Calculated properties

## Ru4Nb3Ta (space group P4/mmm, #123), (001)-oriented surface, Nb-terminated, with Ru and Ta beneath
r2SCAN results
work function: 4.64 eV

## MnW2VB4 (space group Pmm2, #25), (100)-oriented surface, WMnB2-terminated, with VWB2 beneath
r2SCAN results
work function: 4.36 eV

## Nd2CuO4-type PdLa2O4, (103)-oriented surface, terminated by a half-occupied layer of O, with O and La beneath
r2SCAN results
work function: 4.73 eV

## Ba2MgReO6 (barium magnesium rhenium oxide) (space group Fm-3m, #225), (111)-oriented surface, BaO3-terminated, with Re beneath
r2SCAN results
work function: 2.50 eV

## Y4Se2S (space group R-3m, #166), (10-11)-oriented surface, Se-terminated, with Y and S beneath
r2SCAN+rVV10 results
work function: 3.38 eV

## Y4Ge3 (space group I-43d), (211) surface, ending in Y over Y and Ge
r2SCAN results
work function: 2.43 eV

## Ti2CrRh (space group P4/mmm), (001) surface, ending in half a plane of Rh over Ti
r2SCAN results
work function: 3.92 eV

## Cr3Al4 (space group I4/mmm), (001) surface, ending in Al over Cr and Cr
r2SCAN results
work function: 3.28 eV

## AuLuSi (space group P-6m2, #187), (10-12)-oriented surface, Au-terminated, with Au and 2 Lu beneath
r2SCAN results
work function: 4.17 eV

## SrMgAu2Ga (space group I-4m2), (001) surface, ending in Sr over Au
r2SCAN results
work function: 2.29 eV

## HfTi3C4 (space group Pm-3m), (100) surface, ending in HfTiC2 over Ti2C2
r2SCAN results
work function: 4.13 eV

## Ru6Li2NaO12 (space group P-6, #174), (11-20)-oriented surface, terminated by Li (out of NaLi2), with O beneath
r2SCAN results
work function: 5.05 eV

## Cr3NiAg2Se8 (space group R-3m, #166), (01-12)-oriented surface, Ag-terminated, with 2 Se beneath
r2SCAN results
work function: 4.91 eV

## Ga2Ta (space group Cmcm, #63), (010)-oriented surface, terminated by 2 Ga, with Ta beneath
r2SCAN results
work function: 4.29 eV

## CuAl (space group Pnma), (001) surface, ending in CuAl over CuAl
r2SCAN results
work function: 4.06 eV

## IrTbSi (space group Pnma, #62), (101)-oriented surface, Tb2Si-terminated, with Ir beneath
r2SCAN results
work function: 2.85 eV

## Ti5TlSe8 (space group C2/m, #12), (20-1)-oriented surface, terminated by a half-occupied layer of Tl, with Se beneath
r2SCAN results
work function: 3.92 eV

## Ag3Ca5 (space group I4/mcm, #140), (101)-oriented surface, Ca-terminated, with Ag beneath
r2SCAN results
work function: 2.75 eV

## GaCo3 (space group Pmmn, #59), (100)-oriented surface, GaCo3-terminated, with GaCo3 beneath
r2SCAN results
work function: 4.90 eV

## HoNi2B2C (holmium nickel borocarbide) (space group I4/mmm, #139), (101)-oriented surface, Ho-terminated, with Ni beneath
r2SCAN results
work function: 2.64 eV

## Co3TmB2 (space group P6/mmm, #191), (11-20)-oriented surface, TmCoB2-terminated, with 2 Co beneath
r2SCAN results
work function: 3.33 eV

## Ta2GaC MAX phase (space group P63/mmc), (10-10) surface, ending in 2 C over Ta2Ga
r2SCAN results
work function: 5.05 eV

## Fe2VSe4 (space group C2/m), (20-1) surface, ending in Se over Se and Fe
r2SCAN results
work function: 5.14 eV

## AlY2 (space group Pnma, #62), (100)-oriented surface, terminated by a half-occupied layer of Y, with Y and Al beneath
r2SCAN results
work function: 2.94 eV